Formula; Case; Theory; Remark; Minimum adsorbate–surface Mo–B distance [Å]; Minimum Mo-Mo bond length between adsorbate and surface [Å]; Minimum adsorbate–surface Br–Mo distance [Å]; Minimum adsorbate–surface O–B distance [Å]; Minimum adsorbate–surface O–Mo distance [Å]; Maximum Mo-Br bond length within the adsorbate [Å]
B-precovered Mo(321) (16.2 B per nm²) with adsorbed MoO2Br2; 1.11 nm² of surface per periodic cell; rev-vdW-DF2; "it may split as it lands; the search may have missed a lower arrangement of the layer"; 2.26; 2.84; 2.52; 1.38; 2.07; 2.63